Computed values

Within r2SCAN+rVV10, hafnium tin selenide (Hf2SnSe6) in C2/m, No. 12 is found to have an average of the 6 shortest interatomic distances from the Hf site of 2.675 Å.
Within r2SCAN+rVV10, HfMnSe4 in C2/m is found to have an average of the 6 shortest interatomic distances from the Hf site of 2.647 Å.
Cd4HfO8Si in P2/m, No. 10 was studied in HSE06, where its average of the 6 shortest interatomic distances from the Hf site equals 2.073 Å.
Within r2SCAN, lanthanum hafnium oxide (La2Hf2O7) in P21, No. 4 is found to have an average of the 6 shortest interatomic distances from the Hf site of 2.089 Å.
Within r2SCAN+D3(BJ), hafnium platinum telluride (HfPtTe4) in P2/m, No. 10 is found to have an average of the 6 shortest interatomic distances from the Hf site of 2.870 Å.